Simulation summary

Formula  Space group  System  Method  Remark  Calculated bandgap [eV]
MnFe2PdNi2  P4mm  -  HSE06  doubtful: it relaxed to a cell whose proportions differ from the given one's by over 8%  0.0
rhombohedral Br6KRe  R-3  -3% biaxial strain in the (0001) plane, other dimensions held  r2SCAN  -  0.0
tetragonal Nb5S2  I4/mmm  -  HISS  -  0.0
trigonal AlCo2Ga2  P-3m1  -  r2SCAN+rVV10  -  0.0